First-principles data

Task: estimate the RPBE result for the (110) surface of TiVSb4 (P4/mcc) (slab: large).
Answer: RPBE ΔE_ads(*H) -0.44 eV, RPBE ΔE_ads(*N) -0.78 eV and ΔE_H* − ΔE_N* (RPBE) 0.34 eV

Q: What does r2SCAN give for a (110)-oriented TiMnFe2Ni4Sb4 surface (P-42m) (remark: on the Ni side of (110), next to Ni and Ti)?
A: The r2SCAN dissociative adsorption energy of NH3 (adjacent fragments) is -2.14 eV.

Q: What does r2SCAN give for GaZr2SbTe2 (P-4m2)?
A: The bulk modulus B is 90 GPa.

Q: What does DD-RSH-CAM with spin-orbit coupling give for Y2(CN2)3 (C2/m)?
A: The computed DD-RSH-CAM Eg(min. direct) − Eg(fundamental) is 0.22 eV.

Task: estimate the r2SCAN result for SnB3O6 (R3) (remark: with most of the surface rearranged).
Answer: Wulff shape elongation 1 and flatness of the equilibrium crystal habit 2.14

Q: What does derived from HSE06, and from the study of a defect (r2SCAN, against HSE06's band edges, with one trapped carrier's self-interaction removed) give for Li_Mg in Mg3B2N4 (Ccce)?
A: The energy separation between the dopant's acceptor level and the closer band edge is 1.85 eV.

Task: estimate the r2SCAN+U, with faces that a learned potential relaxed and DFT didn't result for Ga3CrO6 (I-4m2).
Answer: E_f (5 nm NP, from slabs relaxed by MLIP, not DFT) -2.093 eV atom⁻¹

Task: estimate the r2SCAN+rVV10 result for AgSnF6 (P-1).
Answer: formation enthalpy -2.20 eV atom⁻¹

Q: What does DD-RSH-CAM with spin-orbit coupling give for WAlCN (P63mc)?
A: The computed DD-RSH-CAM Eg(min. direct) − Eg(fundamental) is 1.04 eV.

Task: estimate the r2SCAN result for the (10-10) surface of B3AsP2 (P3m1).
Answer: E_surf 1.41 J/m2

Q: What does r2SCAN+rVV10 give for Ba2InAs2F (P42/mcm)?
A: The atomic volume is 28.7 Å^3/atom.

Q: What does r2SCAN give for Hf5B6 (Cmmm)?
A: The atomic volume is 12.1 Å^3/atom.